Calculated properties

TaBi2 (C2/m)
functional: DFT (r2SCAN)
cell volume per atom: 25.3 Å³/atom

La2NiPd5 (P4/mmm)
functional: linear response in PBEsol
electron-phonon coupling constant λ: 0.15

GeCl2 (P41212)
functional: optB86b-vdW
ΔHf: -0.94 eV atom⁻¹

LaAgSb2 (Imm2)
functional: r2SCAN+rVV10
magnetization M: 0.00 μB per atom